[ωB97M-V/SMD//B3LYP-D4 with no outer waters] displacement of one H2O from [Ni(H2O)6]²⁺(aq) by C4H4NO2⁻(aq) to form [Ni(C4H4NO2)(H2O)5]⁺(aq), ligand, in any protonation state: succinimidate (remark: this method missed its lab check; the method's mean absolute error on like measurements is 8.1 log units): lg K for complex formation at 25 °C = 10.8, standard reaction free energy ΔG° at 25 °C = -61.8 kJ/mol
[PBE0-D3(BJ)/SMD//B3LYP-D4 with 12 explicit outer waters] reaction [Cu(H2O)4]⁺ + C5H7O2⁻ ⇌ [Cu(C5H7O2)(H2O)] + 3 H2O in aqueous solution, ligand, in any protonation state: acetylacetonate (remark: the same calculation in ωB97M-V/SMD missed its lab check; the method's mean absolute error on like measurements is 2.2 log units): lg K for complex formation at 25 °C = 7.5
[ωB97M-V/C-PCM//B3LYP-D4 with no outer waters] complexation equilibrium [Hg(H2O)6]²⁺ + C3H2O4²⁻ ⇌ [Hg(C3H3O4)(OH)(H2O)2] + 3 H2O in water, ligand, in any protonation state: malonate (remark: the same calculation in ωB97M-V/SMD missed its lab check): lg K for complex formation at 25 °C = 25.8
[r2SCAN-D4/SMD//B3LYP-D4 with no outer waters] the aqueous equilibrium [Al(H2O)6]³⁺ + P2O7⁴⁻ ⇌ [Al(HP2O7)(OH)(H2O)3]⁻ + 2 H2O, ligand, in any protonation state: pyrophosphate (remark: the same calculation in ωB97M-V/SMD missed its lab check; the method's mean absolute error on like measurements is 8.8 log units): lg K for complex formation at 25 °C = 47.4